PET-OMat-S (machine-learned potential) run on YSc2BN4 in Pmmm finished: lowest optical phonon at the zone centre (negative if imaginary) = -612.3 cm⁻¹
PBEsol run on GaSrSiH in P3m1, #156, +2.4% (101̄0) biaxial strain, out-of-plane dimension fixed finished: lowest optical phonon at the zone centre (negative if imaginary) = 116.8 cm⁻¹
SevenNet-0 (machine-learned potential) run on Ta7Ni in Pm-3 finished: lowest optical phonon at the zone centre (negative if imaginary) = 73.11 cm⁻¹
r²SCAN run on marcasite FeTe₂ finished: lowest optical phonon at the zone centre (negative if imaginary) = 116.4 cm⁻¹